DFT results

(001) H$_{2}$BPO$_{5}$ surface (No. 1)
functional: r2SCAN+rVV10
remark: may be polar
surface energy σ: 0.79 J m-2

(10-11) Ta$_{4}$SiC$_{3}$ surface (No. 194)
functional: r2SCAN meta-GGA
surface energy σ: 2.22 J m-2

(100) Cu$_{2}$SiO$_{3}$ surface (No. 71)
functional: r2SCAN meta-GGA
remark: perhaps lowered by a distortion
surface energy σ: 0.66 J m-2

(101) anti-Ruddlesden–Popper Ca$_{4}$As$_{2}$O surface
functional: r2SCAN+rVV10
surface energy σ: 0.95 J m-2